r2SCAN with semicore states predicts that a Zn atom (bonded to 4 O at 1.95 to 2.08 Å) in amorphous GaZnO_x (Ga/Zn = 1/5) (defect-free quenched configuration #2) (remark: such values missed their lab check; a learned potential made the glass) has a ⁶⁷Zn NMR quadrupolar coupling parameter C_Q of 21.3 MHz. HSE06 on r2SCAN+rVV10 geometries predicts that wurtzite GaN with 33.3% In on the cation sublattice ((0001) thin film, in-plane biaxial strain -3%, one Ga<sub>32</sub>In<sub>16</sub>N<sub>48</sub> quasirandom supercell, homogeneous ferroelectric switching along the path through the planar h-BN-like configuration) (remark: not checked against measurements) has a polarisation switching barrier of 607.5 meV per formula unit. r2SCAN+rVV10 gives the MoSi<sub>2</sub>(110)/wz-GaN(0001)/MoSi<sub>2</sub>(110) stack in short circuit (8 cation planes thick, tetragonal MoSi2 strained to fit the film, single domain) (remark: not checked against measurements; the electrode is strained by up to 5.8%; an electrode reconstructed; an interface reacted) an internal electric field along the film normal (positive along the polarization) of 3.6 MV/cm. harmonic transition-state theory on optB88-vdW//rev-vdW-DF2 gives AlI<sub>2</sub>(ads) → AlI(ads) + I(ads) on the Mo(321) surface (remark: the same calculation in rev-vdW-DF2 missed its lab check on barriers; no saddle, as the path falls straight to the products) a log10 of the reverse rate coefficient in s⁻¹ per surface site at 300 °C, for unit coverages of the reacting species of -1.5. optB88-vdW//rev-vdW-DF2 gives the conversion of adsorbed Ni(CO)<sub>4</sub> and adsorbed oxygen into adsorbed Ni(CO)<sub>3</sub> and adsorbed CO<sub>2</sub> on Ni(111) (remark: the same calculation in rev-vdW-DF2 missed its lab check; the barrier may be far too high, as the path may not begin at the reactant's lowest pose; only an estimate, as no saddle converged; a reactant or product has no intact minimum) a reaction barrier referenced to the separately adsorbed reactants of 1.02 eV. DD-PBE0 on HSE06 geometries gives the N–H complex (N<sub>O</sub>–H<sub>i</sub>) in sapphire (Al<sub>2</sub>O<sub>3</sub>) (charge +1, spin 1/2, about C1 symmetry, nucleus: O with 4 Al at 1.87 to 1.99 Å, 2.55 Å from the atom with the most spin) a ¹⁷O isotropic hyperfine coupling constant of -20.9 MHz, an anisotropic ¹⁷O hyperfine coupling constant b (A∥ = a + 2b) of -14.1 MHz, an oxygen-17 quadrupole coupling constant (QCC) of 2.73 MHz and a ∫(ρ↑ − ρ↓) dV over the atom's Voronoi cell of 0.079 electrons. r2SCAN + a Boltzmann size-effect model gives tetragonal Mg<sub>2</sub>Rh (space group I4/mmm, #139) ((110) single crystal, transport along [1-10], fully diffuse surface scattering (p = 0)) (remark: not checked against measurements; its bulk resistivity comes from a calculation that missed its lab check) a resistivity of a 5 nm wide square wire at 295 K of 33.9 μΩ cm, a resistivity of a 10 nm wide square wire at 295 K of 20.3 μΩ cm and a resistivity of a 20 nm wide square wire at 295 K of 13.4 μΩ cm. a collision-limit estimate on r2SCAN-D4//PBE0-D3(BJ) predicts that the gas-phase reaction [In(vinyl)3]2 → 2 In(vinyl)3 (remark: not checked against measurements) has a log₁₀ of the upper-bound high-pressure-limit rate coefficient in s⁻¹ at 200 °C of 10.0, a log₁₀ of the upper-bound high-pressure-limit rate coefficient in s⁻¹ at 300 °C of 11.5 and a log₁₀ of the upper-bound high-pressure-limit rate coefficient in s⁻¹ at 400 °C of 12.6. DFT (PBEsol) gives an isolated Pt adatom on the bare AlN(10-10) surface (remark: the same calculation in r2SCAN+rVV10 missed its lab check on metal adatoms) an adsorption energy relative to the free atom (negative = bound) of -4.469 eV. rev-vdW-DF2//r2SCAN+rVV10 predicts that the etch step *AlF + *F → AlF2(g) (the Al is an adatom, and takes F from the terrace) on Al(111) at a terrace loading of 3.6 F/nm² (surface unit cell of 1.10 nm²) (remark: not checked against measurements; a lower path may exist; the saddle may be that of another motion) has an activation barrier of 0.12 eV and an E<sub>TS</sub> − E<sub>products</sub>(ads) of 0.64 eV. DFT (r2SCAN) predicts that an O atom (bonded to 3 Ga; 2.95 Å from the defect) at interstitial H (charge -1; as H on metal; nearest metals Ga at 1.5 Å, Ga at 3.0 Å, Ga at 3.1 Å, Ga at 3.1 Å and Ga at 3.2 Å) in amorphous Ga<sub>2</sub>O<sub>3</sub> (a-Ga<sub>2</sub>O<sub>3</sub>) (remark: not checked against measurements; a learned potential made the glass; usually not the lowest form at this charge; without the cell's charged background, about 0.2 eV higher per unit of positive charge; with the core hole its sign may differ) has an O 1s binding energy shift without final-state effects, relative to the O average in the defect-free film of -0.17 eV and an initial-state O 1s core-level binding energy shift relative to the same atom in the defect-free structure of -0.22 eV. r2SCAN+rVV10 predicts that wurtzite AlN with 33.3% Y on the cation sublattice ((0001) film, +3% biaxial strain, one Al<sub>32</sub>Y<sub>16</sub>N<sub>48</sub> SQS) (remark: not checked against measurements) has a static relative permittivity ε<sub>r</sub> normal to c at constant strain of 11.14 and a clamped static relative permittivity along the c axis of 15.01. rev-vdW-DF2 gives the reaction (MeCp)* → cyclo[C(CH2)CHCHCHCH]* + H* on Ru(0001) a r(C···H) of the scissile bond in the transition structure of 1.46 Å, an imaginary frequency of the transition state (magnitude, rigid slab) of 870 1/cm, a net adsorbate charge at the transition state from Bader analysis of -0.39 e and a ZPE difference between transition state and initial state of -0.13 eV. LAK on r2SCAN geometries predicts that a Ga atom (bonded to 4 O; to 5 O without the defect; 3.37 Å from the defect) at an O vacancy (charge +2; the missing O was bonded to 3 In and 1 Ga; nearest metals Ga at 1.6 Å, In at 2.1 Å, In at 2.5 Å, In at 2.8 Å and In at 3.3 Å) in amorphous In-Ga-Zn-O (In:Ga:Zn = 4:1:1) (remark: such values missed their lab check; a learned potential made the glass) has a C_Q (e²qQ/h) of ⁷¹Ga of 23.8 MHz. r2SCAN+rVV10 gives cation-deficient wurtzite AlN with 2.08% of cation sites vacant to compensate Zr on 6.25% of cation sites ((0001) film, -2% biaxial strain, one Al<sub>44</sub>Zr<sub>3</sub>N<sub>48</sub> SQS) a unit-cell volume per cation site of 20.72 Å³, a lattice constant ratio (c/a) of 1.628, an average internal cell parameter u, in units of c of 0.3808 and an average in-plane stress (positive = tensile, negative = compressive) of -9.3 GPa. r2SCAN ΔSCF on r2SCAN+rVV10 geometries predicts that an O atom (in ClMoO2; bonded to Mo, and to Ti of the surface) of the adsorbed product of the step O-H* + MoO2Cl2 → O-MoO2Cl* + HCl on hydroxylated anatase TiO2(001), with 4.7 terminal OH per nm² (coverage 0.78 per nm²) (remark: not checked against measurements; the real surface's full reconstruction is left out; the product may have lower forms) has an O 1s core-level shift (CLS) from the line of O bound to Mo in gas-phase MoO<sub>2</sub>Cl<sub>2</sub> of -2.20 eV, an O 1s BE shift, initial-state part (reference: O bonded to Mo in gas-phase MoO<sub>2</sub>Cl<sub>2</sub>) of -0.61 eV and a final-state term of ΔBE(O 1s) vs. gas-phase MoO<sub>2</sub>Cl<sub>2</sub> (reference O bonded to Mo) of -1.59 eV.